DFT results

Compound, Symmetry, Case, Functional, Remark, Upper limit of the stable charge-state range [e], Lower limit of the stable charge-state range [e]
4H-SiC, P63mc, C on Si's site next to Sc on Si's site, DFT-HSE06, shallow levels aren't counted, 1, -1